Calculated properties

When the (001) surface plane of tetragonal SrFe₂Si₂ in I4/mmm (non-spin-polarized) is calculated with GGA-PBEsol, the surface energy is 1.20 J/m2.
We ran r²SCAN on the (101) surface plane of tetragonal TiW₇ in P4/mmm and found that its surface energy is 3.74 J/m2.